Computed values

Crystal; System; Method; Remark; log10 of the net rate per site in s⁻¹ at 150 °C, ignoring competing reactions; log10 of the net rate per site in s⁻¹ at 250 °C, ignoring competing reactions; log10 of the net rate per site in s⁻¹ at 350 °C, ignoring competing reactions
methylated amorphous SiO2 (a model of SiOCH), with 2.8 Si-CH3 and 1.4 OH per nm²; "reaction [CH2O3S]H* + RuO4 → [CH2O3S]ORuO2(OH)* at a full inhibitor layer of methanesulfonic acid (bound by MeSO3H + OH* → CH3SO3* + H2O; 0.7 per nm²), 1.45 nm² cell, gas at 10 Pa"; transition-state theory on ωB97M-V//r²SCAN+rVV10; "not checked against measurements; an unconfirmed saddle; its electronic state is in doubt; one patch of a glass that a learned potential made; the slab may have a lower form; with estimated vibrations"; -13.8; -11.1; -9.3